DFT results

When a-Sn-Zn-Zr-O (cation ratio Sn:Zn:Zr = 58:34:8) is calculated with r2SCAN with HSE06's shift (remark: a learned potential made the glass), the refractive index at 633 nm is 2.080. When a-Si27.8Al13.1O26.6N32.5 is calculated with r2SCAN+rVV10 (remark: a learned potential made the glass), the density is 2.901 g/cm³, the Young's modulus is 180 GPa, the mean coordination of the cations is 4.06, the mean bond length is 1.754 Å and the formation energy is -1.90 eV/atom. We ran r2SCAN on iron-tantalum-boron metallic glass (76 at.% Fe, 5 at.% Ta and 19 at.% B) (remark: a learned potential made the glass) and found that its density is 8.171 g/cm³, its mean coordination is 12.3, its mean bond length is 2.496 Å and its formation energy is 0.0166 eV/atom. We ran r2SCAN on a-Hf-Al-Y-La-O (cation ratio Hf:Al:Y:La = 51:20:15:14) (remark: a learned potential made the glass) and found that its static dielectric constant is 17.8.